Crystal & Symmetry & System & Method & Remark & Result \\
\hline
amorphous HfO2 on amorphous Al2O3 & - & Al atom (bonded to 1 H at 1.77 Å and 4 O at 1.81 to 1.87 Å; bonded to the added H; 5.3 Å into the amorphous Al2O3 from the other interface) at interstitial H (charge -1; 4.7 Å into the amorphous Al2O3 from the interface) in a stack & PBEsol ΔSCF on HSE06 geometries & atoms' shifts narrowly missed their lab check; one small model of the interface; the frozen core made Al's shifts 12% off in test molecules & core-level Al 2p binding-energy shift (relative to the mean line inside the amorphous Al2O3 without the defect) -0.48 eV; initial-state part of the Al 2p shift (relative to the mean line inside the amorphous Al2O3 without the defect) -0.33 eV; final-state (screening) part of the Al 2p shift (relative to the mean line inside the amorphous Al2O3 without the defect) -0.15 eV \\
amorphous Al2O3 with 7.2 OH per nm² & - & Hf atom (bonded to 4 N, and to O of the surface) of intact adsorbed Hf(NEtMe)4, coverage 0.45 per nm² & PBEsol ΔSCF on r²SCAN+rVV10 geometries & its lab check passed, but had no case like this; one small patch, and a learned potential made the glass; the surface is metastable, as it has a lower form; its calibration, in a metal, may not carry over; at best metastable, as a reacted form is lower; less sure for a transition metal in a compound & core-level Hf 4f7/2 binding energy (from the vacuum level of the adsorbate-free surface, calibrated to one measured line) 20.56 eV \\
bare In0.5Ga0.5As(110) & - & C atom (bonded to O and 2 C) of intact adsorbed hexafluoroacetylacetone (enol), coverage 0.69 per nm² & r²SCAN ΔSCF on r²SCAN+rVV10 geometries & not checked against measurements; the alloy is an ordered stand-in; less sure, as electrons probably drifted into a level that the hole pulls down & core-level C 1s binding-energy shift (relative to C bonded to O and 2 C in gaseous Hhfac, 1.23, 1.43 and 1.54 Å from its heavy neighbours) -3.47 eV; final-state (screening) part of the C 1s shift (relative to C bonded to O and 2 C in gaseous Hhfac, 1.23, 1.43 and 1.54 Å from its heavy neighbours) -2.20 eV \\
rutile (TiO₂) & - & Os substituting for Ti, μ_tot(q = +3) = 1 μB, μ_tot(q = +2) = 2 μB & DD-r²SCAN & depends on the cell's size & transition level above valence band (+3/+2) 1.20 eV; transition level below conduction band (+3/+2) 2.28 eV \\
α-cristobalite SiO2(101) with 4.9 Si-CH3 per nm² & - & F atom (in CHF2; bonded to C; one of 2 alike) of reacted CF2 (turned into CHF2 (with H from the slab, on C)), coverage 0.61 per nm² & PBEsol ΔSCF on r²SCAN+rVV10 geometries & not checked against measurements; other products may be lower & core-level F 1s binding-energy shift (relative to F bonded to C in gaseous CF2) -3.70 eV \\
Mn at the Σ5 (001) twist boundary in body-centred cubic Mo & - & solute at the Mo site with the most free volume, 1 atom per 0.99 nm² & r²SCAN & this method missed its lab check & segregation energy from a substitutional site in bulk Mo (negative if bound) -0.20 eV \\
the reaction TiCpCl3* → TiCl3* + (Cp)* on Si-terminated C54-TiSi2(111) precovered with 17.6 Ti per nm² & - & 1.36 nm² cell & harmonic transition-state theory on r²SCAN+rVV10//rev-vdW-DF2 & the same calculation in rev-vdW-DF2 missed its lab check on clean surfaces' barriers; the program warned about an electronic state; an adsorbed state may be short-lived; it may split as it lands; may include the slab's own magnetism; DFT didn't follow the whole path; may be too fast, as any rise to the separated fragments isn't counted & log10 of the forward rate constant in s⁻¹ (200 °C) 6.4; log10 of the forward rate constant in s⁻¹ (300 °C) 7.6; log10 of the forward rate constant in s⁻¹ (400 °C) 8.4 \\
aqueous cleavage of the B-O bond of B(OH)2-OPO(OH)2 (a cluster model of borophosphosilicate glass) by water (helped by H3PO4) & - & explicit solvation by 3 further H2O, 1 mol dm⁻³ etchant, by an associative mechanism & ωB97M-V/C-PCM//B3LYP-D4 & this method missed its lab check; the change with temperature is unreliable & log10 of the Eyring rate per bond in s⁻¹ (80 °C, 1 mol/L of etchant) 6.0 \\
c-In₂O₃ & - & Rh substituting for In, In site in a shell of 6 O, mean radius 2.18 Å, charge states +2 and +1 with net moments of 2 μB and 1 μB respectively & DD-r²SCAN & such values missed their lab check & relaxation energy (charge +2, from the geometry of charge +1) 0.73 eV; Huang Rhys factor (charge +2, from the geometry of charge +1) 17; effective phonon energy (charge +2, along the +2/+1 configuration coordinate) 35 meV; relaxation energy (charge +1, from the geometry of charge +2) 0.90 eV; Huang Rhys factor (charge +1, from the geometry of charge +2) 21; effective phonon energy (charge +1, along the +2/+1 configuration coordinate) 37 meV \\
WSe₂ & - & PKA on the Se sublattice, 2H stacking, 3 W nearest neighbours, 0 K, 150-atom cell with r2SCAN+rVV10 lattice parameters, initial velocity roughly 3° from [0001], at 47° to a bond, line of flight passing 0.2 Å from the Se atom 3.3 Å ahead, individual trajectory for a 42.8 eV recoil & HSE06 on r²SCAN geometries & not checked against measurements; run without spin, though a magnetic state lies lower & energy stored in the relaxed damage 8.96 eV \\
bare amorphous HfO2 & - & ligand transfer O* + MoF6 → O-MoF5* + F*, which hands F to a top Hf atom (originally bonded to 5 O), 1.19 nm² cell & r²SCAN+rVV10 & one patch of a glass that a learned potential made; the saddle may be that of another motion & Bader charge of the reacting O atom at the transition state -1.05 e; Bader charge of the reacting Hf atom at the transition state 2.75 e; Bader charge of the reacting Mo atom at the transition state 3.12 e; Bader charge of the reacting F atom at the transition state -0.73 e \\
amorphous indium gallium zinc oxide with an atomic ratio of In:Ga:Zn = 2:3:1 & - & O atom (bonded to 2 In and 1 Ga; 2.55 Å from the defect) at interstitial H (charge -1; as H on metal; nearest metals Ga at 1.9 Å, Ga at 2.0 Å, In at 2.0 Å, Zn at 2.6 Å and In at 3.3 Å) & r²SCAN & not checked against measurements; a learned potential made the glass; usually not the lowest form at this charge; without the cell's charged background, about 0.2 eV higher per unit of positive charge; with the core hole its sign may differ & initial-state O 1s binding-energy shift (relative to its element's mean in the defect-free film) -0.01 eV; initial-state O 1s binding-energy shift (relative to the same atom without the defect) -0.10 eV \\
the reactant complex of the gas-phase protolysis Ta(CH3O)Cl4 + CH3OH → Ta(CH3O)2Cl3 + HCl & - & singlet & ωB97X-D3(BJ) & - & entropy at 298 K and 1 bar relative to the separated reactants -159.8 J/(mol K); total Hirshfeld charge on the first reactant's atoms -0.22 e \\
MgAl₂O₄ spinel & - & Pb substituting for Mg & DD-RSH-CAM & spin-orbit coupling matters here, and is left out; the host's gap may be too wide & transition level above valence band (+2/+1) 4.08 eV; transition level below conduction band (+2/+1) 5.16 eV; transition level above valence band (+1/0) 4.72 eV; transition level below conduction band (+1/0) 4.51 eV \\
clean Al(111) & - & band of the Al-Mo stretch of Mo bonded to four Al and four Cl (mixed with the motion of the slab's own bonds; Al-Cl stretch of Cl bonded to Al and Mo; one mode per cell) at the reacting site after the step MoCl5 → MoCl4* + Cl*, 1.1 nm² surface cell & rev-vdW-DF2 & not checked against measurements; the product may have lower forms & infrared intensity (per cell, field normal to the surface) 0.3 km/mol \\
orthorhombic Pca2₁ ZrO₂ & - & ε_xx = ε_yy = -1% referred to the polar phase's (101) plane, this phase's own lowest-energy orientation & HSE06 on r²SCAN+rVV10 geometries & not checked against measurements & highest filled level relative to the polar Pca21 film's (aligned at the anions) 0.00 eV; lowest empty level relative to the polar Pca21 film's (aligned at the anions) 0.00 eV \\
beta-Ga₂O₃ & C2/m, monoclinic & H–Ti complex (Hᵢ–Ti_{Ga}), charge +1, spin 1/2, on the Ga site with 6 O at a mean 2.00 Å, about C1 symmetry, nucleus: Ga with 4 O at 1.83 to 1.87 Å, 3.42 Å from the atom with the most spin & DD-PBE0 on HSE06 geometries & - & quadrupole coupling eQVzz/h of ⁶⁹Ga 16.3 MHz; net spin on the atom (in its Voronoi cell) 0.001 electrons \\
amorphous In-Zn oxide (In:Zn = 1:2) & - & Zn atom (bonded to 4 O at 1.97 to 2.04 Å), defect-free, quenched sample 5 & r²SCAN & such values missed their lab check; a learned potential made the glass & quadrupole coupling C_Q of ⁶⁷Zn 21.1 MHz; field-gradient asymmetry η 0.79 \\
amorphous indium-gallium oxide (2:1 In:Ga) & - & metal with the most spin at an O vacancy (charge +1) & r²SCAN & not checked against measurements; a learned potential made the glass; this method's Ga and In couplings were 30 to 70% too small in two measured radicals; the isotropic part lacks core polarization; such forms are almost never the stable ones; most sites may ionize in a larger cell; some sites aren't minima in HSE06 & isotropic ¹¹⁵In hyperfine coupling (mean over 10 sites where that is In) 2413 MHz; isotropic ¹¹⁵In hyperfine coupling (lowest of 10 sites where that is In) 1479 MHz; isotropic ¹¹⁵In hyperfine coupling (highest of 10 sites where that is In) 4152 MHz; scatter (1σ) of the isotropic ¹¹⁵In hyperfine coupling (over 10 sites where that is In) 900 MHz; isotropic ¹¹⁵In hyperfine coupling (mean over the 6 sites where it's bonded to 4 O) 2532 MHz; isotropic ¹¹⁵In hyperfine coupling (mean over the 3 sites where it's bonded to 5 O) 2006 MHz \\
zinc-blende InP & F-43m & Na on In's site, charge -1, spin 1/2, about C3v symmetry, nucleus: P with 3 In at 2.50 to 2.51 Å and 1 Na at 2.66 Å, 4.55 Å from the atom with the most spin, mean of 3 alike & HSE & the isotropic part lacks core polarization & isotropic ³¹P hyperfine coupling a 12.5 MHz; axial ³¹P hyperfine coupling b (A∥ = a + 2b) 6.30 MHz \\
amorphous indium gallium zinc oxide with an atomic ratio of In:Ga:Zn = 3:2:1 & - & Ga atom (bonded to 5 O; 3.84 Å from the defect) at an O vacancy holding two H (charge 0; as two H on metals; the missing O was bonded to 2 In, 1 Ga and 1 Zn; nearest metals Zn at 1.7 Å, Ga at 2.0 Å, In at 2.8 Å, In at 2.8 Å and In at 3.2 Å) & r²SCAN & such values missed their lab check; a learned potential made the glass; includes a lasting rearrangement of the glass; the sign means little, as η is near 1 & quadrupole coupling C_Q of ⁷¹Ga -19.5 MHz; field-gradient asymmetry η 0.91 \\
SiH₃SiH₂ adsorbed on Si-terminated CoSi₂(111) precovered with 9.0 Cl per nm² & - & supercell area of 1.12 nm² & rev-vdW-DF2 & the layer rearranges into a higher form than its reference, and a lower one may exist; an adsorbed state may be short-lived; may include a further rebuilding of the surface & net Bader charge on the adsorbate 0.10 e; work function change on adsorption -0.52 eV; highest harmonic wavenumber of the adsorbate 2202 cm-1 \\
interstitially incorporated C close to where the SiO₂ film meets the 4H-SiC(11̄00) substrate & - & located 0.6 Å from interface 2 within a-SiO₂, at q = +2 bonded to 1 C + 1 O, at q = -2 bonded to 1 C + 2 Si & HSE & one site in one model & net spin moment (charge state -1) 1 μB; length of the C atom's shortest bond, to O (charge state -1) 1.388 Å; intrinsic atomic orbital (IAO) charge of the C atom (charge state -1) -0.19 e; largest Hirshfeld spin of one atom, on C (charge state -1) 0.43 μB \\
interstitial oxygen near the interface between amorphous HfO₂ and the underlying amorphous InGaZn₄O₇ & - & depth of 1.0 Å in amorphous InGaZn₄O₇ from interface 2, 2 O neighbor(s) in charge state +2, 2 Hf and 1 Zn neighbor(s) in charge state -2 & TASK & one site in one model; includes a wider rearrangement of the stack; the defect moves or rebonds away from this site; not converged with the cell's size; its depth differs with its charge; the same calculation in HSE06 missed its lab check & transition level above valence band of amorphous InGaZn4O7 (0/-2) 1.25 eV \\